{"compound": "process SiF₃(SnH₃) + H₂O₂ → SiF₃(OSnH₃) + H₂O in the aqueous phase", "system": "un-ionized molecules at 1 M in pure water, without explicit solvation", "method": "PBE0-D3(BJ)/SMD//B3LYP-D4", "remark": "checked against only a few measurements", "free-energy change ΔG from reactants to products at 25 °C [kJ mol⁻¹]": -454.5}
{"compound": "process HF + GeH(SiH₃)₃ → GeHF(SiH₃)₂ + SiH₄ in the aqueous phase", "system": "un-ionized molecules at 1 M in pure water, without explicit solvation", "method": "r2SCAN-D4/SMD//B3LYP-D4", "remark": "checked against only a few measurements; the continuum hydrates HF too weakly", "free-energy change ΔG from reactants to products at 25 °C [kJ mol⁻¹]": -21.2}
{"compound": "the aqueous reaction HF + H8O12Si4 (SMILES O[Si]1(O)O[Si](O)(O)O[Si](O)(O)O[Si](O)(O)O1) → Si(OH)3(OSi(OH)2(OSi(OH)2(OSiF(OH)2)))", "system": "undissociated molecules at 1 mol/L in pure water, no explicit solvent", "method": "r2SCAN-D4/SMD//B3LYP-D4", "remark": "checked against only a few measurements; the continuum hydrates HF too weakly", "free-energy change ΔG from reactants to products at 25 °C [kJ mol⁻¹]": -22.0}
{"compound": "the aqueous reaction Si(CH3)3(OSiH3) + NH3 → Si(CH3)3(NH2) + SiH3(OH)", "system": "undissociated molecules at 1 mol/L in pure water, no explicit solvent", "method": "PBE0-D3(BJ)/SMD//B3LYP-D4", "remark": "checked against only a few measurements", "free-energy change ΔG from reactants to products at 25 °C [kJ mol⁻¹]": 57.9}
{"compound": "process H₂O + Si(OH)₂(CH₂SiH₃)₂ → SiH₃(CH₃) + Si(OH)₃(CH₂SiH₃) in the aqueous phase", "system": "un-ionized molecules at 1 M in pure water, without explicit solvation", "method": "ωB97M-V/C-PCM//B3LYP-D4", "remark": "checked against only a few measurements", "free-energy change ΔG from reactants to products at 25 °C [kJ mol⁻¹]": -104.5}
{"compound": "process CH₃C(O)OOH + GeF₂(GeH₃)₂ → CH₃COOH + GeF₂(GeH₃)(OGeH₃) in the aqueous phase", "system": "un-ionized molecules at 1 M in pure water, without explicit solvation", "method": "DLPNO-CCSD(T)/CBS//B3LYP-D4 plus ωB97M-V/SMD solvation", "remark": "checked against only a few measurements", "free-energy change ΔG from reactants to products at 25 °C [kJ mol⁻¹]": -383.7}
{"compound": "the aqueous reaction H2O2 + InCl2(AsH2)(H2O) → H2O + InCl2(OAsH2)(H2O)", "system": "undissociated molecules at 1 mol/L in pure water, no explicit solvent", "method": "r2SCAN-D4/SMD//B3LYP-D4", "remark": "checked against only a few measurements", "free-energy change ΔG from reactants to products at 25 °C [kJ mol⁻¹]": -247.5}
{"compound": "process H₂O₂ + Si(SiH₃)₃(SiH₂OH) → H₂O + Si(SiH₃)₃(OSiH₂OH) in the aqueous phase", "system": "un-ionized molecules at 1 M in pure water, without explicit solvation", "method": "DLPNO-CCSD(T)/CBS//B3LYP-D4 plus ωB97M-V/SMD solvation", "remark": "checked against only a few measurements", "free-energy change ΔG from reactants to products at 25 °C [kJ mol⁻¹]": -505.6}
{"compound": "aqueous reaction HF + H7F2N3Si3 (SMILES F[Si]1(F)N[SiH2]N[SiH2]N1) → SiF3(NHSiH2NHSiH2NH2)", "system": "un-ionized molecules at 1 M in pure water, without explicit solvation", "method": "PBE0-D3(BJ)/SMD//B3LYP-D4", "remark": "checked against only a few measurements; the continuum hydrates HF too weakly", "free-energy change ΔG from reactants to products at 25 °C [kJ mol⁻¹]": -37.8}
{"compound": "H₂O₂ + Hf(OH)₃(OAl(OH)₂(H₂O)) → Hf(OH)₃(OOH) + Al(OH)₃(H₂O) (in water)", "system": "un-ionized molecules at 1 M in pure water, without explicit solvation", "method": "DLPNO-CCSD(T)/CBS//B3LYP-D4 plus ωB97M-V/SMD solvation", "remark": "checked against only a few measurements", "free-energy change ΔG from reactants to products at 25 °C [kJ mol⁻¹]": 9.6}
{"compound": "process H₂O₂ + SiH(SiH₃)(OSiH₃)₂ → H₂O + Si(OH)(SiH₃)(OSiH₃)₂ in the aqueous phase", "system": "un-ionized molecules at 1 M in pure water, without explicit solvation", "method": "DLPNO-CCSD(T)/CBS//B3LYP-D4 plus ωB97M-V/SMD solvation", "remark": "checked against only a few measurements", "free-energy change ΔG from reactants to products at 25 °C [kJ mol⁻¹]": -460.5}
{"compound": "H₂O₂ + Ta(O)(OH)₂(OTa(O)(OH)₂) → Ta(O)(OH)₃ + Ta(O)(OH)₂(OOH) (in water)", "system": "un-ionized molecules at 1 M in pure water, without explicit solvation", "method": "DLPNO-CCSD(T)/CBS//B3LYP-D4 plus ωB97M-V/SMD solvation", "remark": "checked against only a few measurements", "free-energy change ΔG from reactants to products at 25 °C [kJ mol⁻¹]": 27.3}
{"compound": "NH₂OH + Mo(O)₂(OH)(OMo(O)₂(OH)) → Mo(O)₂(OH)(ONH₂) + Mo(O)₂(OH)₂ (in water)", "system": "un-ionized molecules at 1 M in pure water, without explicit solvation", "method": "ωB97M-V/C-PCM//B3LYP-D4", "remark": "checked against only a few measurements", "free-energy change ΔG from reactants to products at 25 °C [kJ mol⁻¹]": -34.0}
{"compound": "aqueous conversion of Si(OH)(NH₂)₂(NHSiH₃) and H₃PO₄ into SiH₃(NH₂) and Si(OH)(NH₂)₂(OP(O)(OH)₂)", "system": "un-ionized molecules at 1 M in pure water, without explicit solvation", "method": "LC-ωPBE-D3(BJ)/SMD//B3LYP-D4", "remark": "checked against only a few measurements", "free-energy change ΔG from reactants to products at 25 °C [kJ mol⁻¹]": -65.9}
{"compound": "process HF + SiH(OH)(AsH₂)(SiH₃) → SiF(OH)(AsH₂)(SiH₃) + H₂ in the aqueous phase", "system": "un-ionized molecules at 1 M in pure water, without explicit solvation", "method": "PBE0-D3(BJ)/SMD//B3LYP-D4", "remark": "checked against only a few measurements; the continuum hydrates HF too weakly", "free-energy change ΔG from reactants to products at 25 °C [kJ mol⁻¹]": -103.0}
{"compound": "the aqueous reaction HCl + Ge(OH)3(NH2) → NH3 + GeCl(OH)3", "system": "undissociated molecules at 1 mol/L in pure water, no explicit solvent", "method": "DLPNO-CCSD(T)/CBS//B3LYP-D4 plus ωB97M-V/SMD solvation", "remark": "checked against only a few measurements", "free-energy change ΔG from reactants to products at 25 °C [kJ mol⁻¹]": -46.3}
{"compound": "aqueous reaction SiF3(N(SiH3)2) + H2SO4 → SiF3(OS(O)2(OH)) + SiH3(NHSiH3)", "system": "un-ionized molecules at 1 M in pure water, without explicit solvation", "method": "ωB97M-V/C-PCM//B3LYP-D4", "remark": "checked against only a few measurements", "free-energy change ΔG from reactants to products at 25 °C [kJ mol⁻¹]": 6.0}
{"compound": "aqueous reaction CH3COOH + Ga(OH)2(AsH2)(H2O) → Ga(OH)2(OC(O)(CH3))(H2O) + AsH3", "system": "un-ionized molecules at 1 M in pure water, without explicit solvation", "method": "ωB97M-V/C-PCM//B3LYP-D4", "remark": "checked against only a few measurements", "free-energy change ΔG from reactants to products at 25 °C [kJ mol⁻¹]": -22.7}
{"compound": "process HF + SiCl(OH)₃ → HCl + SiF(OH)₃ in the aqueous phase", "system": "un-ionized molecules at 1 M in pure water, without explicit solvation", "method": "PBE0-D3(BJ)/SMD//B3LYP-D4", "remark": "checked against only a few measurements; the continuum hydrates HF too weakly", "free-energy change ΔG from reactants to products at 25 °C [kJ mol⁻¹]": -37.5}
{"compound": "process Si(OH)(NH₂)(SiH₃)₂ + H₂O → Si(OH)₂(NH₂)(SiH₃) + SiH₄ in the aqueous phase", "system": "un-ionized molecules at 1 M in pure water, without explicit solvation", "method": "PBE0-D3(BJ)/SMD//B3LYP-D4", "remark": "checked against only a few measurements", "free-energy change ΔG from reactants to products at 25 °C [kJ mol⁻¹]": -100.2}
{"compound": "aqueous-phase reaction of Sc(OH)₂(OScF(OH)(H₂O))(H₂O) with HF to give ScF₂(OH)(H₂O) and Sc(OH)₃(H₂O)", "system": "un-ionized molecules at 1 M in pure water, without explicit solvation", "method": "r2SCAN-D4/SMD//B3LYP-D4", "remark": "checked against only a few measurements; the continuum hydrates HF too weakly", "free-energy change ΔG from reactants to products at 25 °C [kJ mol⁻¹]": -30.0}
{"compound": "the aqueous reaction Si(CH3)3(NHSi(OH)3) + H3PO4 → Si(CH3)3(NH2) + Si(OH)3(OP(O)(OH)2)", "system": "undissociated molecules at 1 mol/L in pure water, no explicit solvent", "method": "LC-ωPBE-D3(BJ)/SMD//B3LYP-D4", "remark": "checked against only a few measurements", "free-energy change ΔG from reactants to products at 25 °C [kJ mol⁻¹]": -24.2}
{"compound": "process H₂O + Ti(OH)₃(OTiF₃) → TiF₃(OH) + Ti(OH)₄ in the aqueous phase", "system": "un-ionized molecules at 1 M in pure water, without explicit solvation", "method": "LC-ωPBE-D3(BJ)/SMD//B3LYP-D4", "remark": "checked against only a few measurements", "free-energy change ΔG from reactants to products at 25 °C [kJ mol⁻¹]": 16.0}
{"compound": "H₃PO₄ + GaCl₂(SbH₂)(H₂O) = P(O)(OH)₂(OGaCl₂(H₂O)) + SbH₃ (aqueous, forward reaction)", "system": "un-ionized molecules at 1 M in pure water, without explicit solvation", "method": "ωB97M-V/SMD//B3LYP-D4", "remark": "checked against only a few measurements", "free-energy change ΔG from reactants to products at 25 °C [kJ mol⁻¹]": -20.2, "electronic reaction energy ΔE [kJ mol⁻¹]": -21.8}